DFT results

amorphous Ga-Zn oxide (Ga:Zn = 2:1), Ga atom (neighbours O at 1.83, 1.84 and 1.91 Å; H at 1.55 Å; nearest metal Zn at 3.05 Å; 1.55 Å from the defect) at an O vacancy holding two H (charge 0; as two H on metals; the missing O was bonded to 3 Ga; nearest metals Ga at 1.9 Å, Ga at 2.0 Å, Ga at 2.4 Å, Ga at 3.3 Å and Ga at 3.4 Å) | r²SCAN (remark: such values missed their lab check; a learned potential made the glass) | quadrupole coupling C_Q of ⁷¹Ga: -18.5 MHz | field-gradient asymmetry η: 0.76
Ga2O3 in the amorphous phase, Ga atom (bonded to 5 O; 3.80 Å from the defect) at interstitial H (charge +1; as a hydroxyl; nearest metals Ga at 2.4 Å, Ga at 2.5 Å, Ga at 3.0 Å, Ga at 3.3 Å and Ga at 3.4 Å) | HSE06 on r²SCAN geometries (remark: such values missed their lab check; a learned potential made the glass) | quadrupole coupling C_Q of ⁷¹Ga: -7.8 MHz
a-InGaZnO (In:Ga:Zn = 4:2:3), Ga atom (bonded to 4 O; 3.79 Å from the defect) at interstitial H (charge -1; as H on metal; nearest metals In at 1.8 Å, In at 2.0 Å, Ga at 2.1 Å, In at 2.6 Å and In at 3.5 Å) | HSE06 on r²SCAN geometries (remark: such values missed their lab check; a learned potential made the glass; usually not the lowest form at this charge; the sign means little, as η is near 1) | quadrupole coupling C_Q of ⁷¹Ga: -11.6 MHz
a-InGaZnO (In:Ga:Zn = 2:3:1), Ga atom (bonded to 4 O at 1.80 to 1.89 Å) (the higher in coupling of 2 such), melt-quench model no. 1, without defects | LAK on r²SCAN geometries (remark: such values missed their lab check; a learned potential made the glass; the sign means little, as η is near 1) | quadrupole coupling C_Q of ⁷¹Ga: 16.3 MHz